Simulation summary

Crystal & Case & Theory & Remark & Result \\
\hline
Cu(111) (clean surface) & reaction Hf(OtBu)4 → Hf(OtBu)3* + OtBu* (Hf(OtBu)4 = tetrakis(tert-butoxo)hafnium) at a full inhibitor layer of ethanol (bound by EtOH → C2H5O* + ½ H2; 4.7 per nm²), 1.48 nm² surface unit cell & rev-vdW-DF2//r²SCAN+rVV10 & not checked against measurements; the inhibitors move aside, over an unknown barrier & transition-state energy (relative to the separated reactants) 2.62 eV; activation barrier (from the adsorbed state) 3.35 eV; shift of the transition-state energy by the inhibitor (inhibited less uninhibited surface, each at its best site) 2.97 eV; reaction energy (from the separated reactants to the adsorbed products) 2.42 eV \\
Ru(0001) (clean surface) & reaction HfCp(NMe2)3 → C11H22HfN3* + H* (by C-H scission; HfCp(NMe2)3 = (cyclopentadienyl)tris(dimethylamido)hafnium) at a full inhibitor layer of pivalic acid (bound by tBuCOOH → C5H9O2* + ½ H2; 3.8 per nm²), less one molecule per cell,, 1.57 nm² surface unit cell & optB88-vdW//r²SCAN+rVV10 & not checked against measurements; an unconfirmed saddle; the inhibitors move aside, over an unknown barrier & transition-state energy (relative to the separated reactants) 0.31 eV; activation barrier (from the adsorbed state) 1.26 eV; shift of the transition-state energy by the inhibitor (inhibited less uninhibited surface, each at its best site) 2.48 eV \\
methylated a-SiO$_2$ (SiOCH model) with 2.8 Si-CH$_3$ and 1.4 OH per nm² & reaction C-H* + RuO4 → C-(RuO4·H)* at a full inhibitor layer of acetic acid (bound by AcOH + OH* → C2H3O2* + H2O; 0.7 per nm²), 1.45 nm² surface unit cell & rev-vdW-DF2//r²SCAN+rVV10 & not checked against measurements; one patch of a glass that a learned potential made; the slab may have a lower form & transition-state energy (relative to the separated reactants) 0.80 eV; activation barrier (from the adsorbed state) 1.26 eV; shift of the transition-state energy by the inhibitor (inhibited less uninhibited surface, each at its best site) -0.03 eV; reaction energy (from the separated reactants to the adsorbed products) -0.65 eV \\
β-Si3N4(0001) with 6.0 OH and 6.0 NH per nm² & reaction O-[C4H12NSi]* + Hf(NMe2)4 → O-Hf(NMe2)3* + [C4H12NSi]NMe2 (Hf(NMe2)4 = tetrakis(dimethylamido)hafnium) at a full inhibitor layer of bis(dimethylamino)dimethylsilane (bound by SiMe2(NMe2)2 + H* → SiC4H12N* + C2H7N; 2.0 per nm²), 1.50 nm² cell & HSE06-D3(BJ)//r²SCAN+rVV10 & not checked against measurements; from a constrained structure, not a true saddle; the slab has a lower form & transition-state energy (relative to the separated reactants) 3.03 eV; activation barrier (from the adsorbed state) 3.69 eV \\
bare W(110) & reaction [C5H14NSi]* + HfCp(OMe)3 → OMe* + [C5H14NSi]Hf(C5H5)(OMe)2* (HfCp(OMe)3 = (cyclopentadienyl)trimethoxohafnium) at a full inhibitor layer of (dimethylamino)trimethylsilane (bound by SiMe3(NMe2) → SiC5H14N* + ½ H2; 2.0 per nm²), 1.48 nm² cell & rev-vdW-DF2//r²SCAN+rVV10 & not checked against measurements & transition-state energy (relative to the separated reactants) 1.92 eV; activation barrier (from the adsorbed state) 2.51 eV; reaction energy (from the separated reactants to the adsorbed products) 0.80 eV \\
amorphous HfO$_2$ with 6.7 OH/nm² & reaction Ru(tmm)(CO)3 → Ru(tmm)(CO)2* + CO (Ru(tmm)(CO)3 = tricarbonyl(trimethylenemethane)ruthenium) at a full inhibitor layer of acetic acid (bound by AcOH + OH* → C2H3O2* + H2O; 6.7 per nm²), less one molecule per cell,, 1.19 nm² surface unit cell & HSE06-D3(BJ)//r²SCAN+rVV10 & not checked against measurements; a surface atom is drawn up, over an unknown barrier; from a constrained structure, not a true saddle; one patch of a glass that a learned potential made & transition-state energy (relative to the separated reactants) 4.55 eV; activation barrier (from the adsorbed state) 5.10 eV; shift of the transition-state energy by the inhibitor (inhibited less uninhibited surface, each at its best site) 3.83 eV \\
amorphous Al2O3 with 7.2 OH per nm² & reaction [C6H5N]H* + Mo(NMe2)4 → [C6H5N]Mo(NMe2)3* + HNMe2 (Mo(NMe2)4 = tetrakis(dimethylamido)molybdenum) at a full inhibitor layer of aniline (bound by aniline + OH* → C6H6N* + H2O; 4.5 per nm²), 1.11 nm² cell & HSE06-D3(BJ)//r²SCAN+rVV10 & not checked against measurements; from a constrained structure, not a true saddle; one patch of a glass that a learned potential made; the slab has a lower form & transition-state energy (relative to the separated reactants) 5.91 eV; activation barrier (from the adsorbed state) 6.62 eV \\
bare TiN(100) & reaction Ru(chd)(CO)3 → Ru(chd)(CO)2* + CO* (Ru(chd)(CO)3 = tricarbonyl(1,3-cyclohexadiene)ruthenium) at a full inhibitor layer of acetylacetone (enol) (bound by Hacac → C5H7O2* + ½ H2; 3.4 per nm²), 1.78 nm² cell & r²SCAN+rVV10 & not checked against measurements; from a constrained structure, not a true saddle & transition-state energy (relative to the separated reactants) 2.64 eV; shift of the transition-state energy by the inhibitor (inhibited less uninhibited surface, each at its best site) 3.57 eV \\
Mo(110) (clean surface) & reaction Mo(NtBu)2(NMe2)2 → Mo(NtBu)2(NMe2)* + NMe2* (Mo(NtBu)2(NMe2)2 = bis(tert-butylimido)bis(dimethylamido)molybdenum) at a full inhibitor layer of butylphosphonic acid (bound by BuPO3H2 → PC4H10O3* + ½ H2; 5.9 per nm²), less one molecule per cell,, 1.54 nm² surface unit cell & rev-vdW-DF2//r²SCAN+rVV10 & not checked against measurements; a surface atom is drawn up, over an unknown barrier; its electronic state is in doubt; the inhibitors move aside, over an unknown barrier; the reference layer relaxed to a lower form; the top may be a constrained point on the way into the layer & transition-state energy (relative to the separated reactants) 8.14 eV; shift of the transition-state energy by the inhibitor (inhibited less uninhibited surface, each at its best site) 12.15 eV \\